Calculated properties

LDA run on BrGe2P, free-standing 2D crystal, +1% biaxial strain in its plane finished: VBM depth below vacuum = 5.81 eV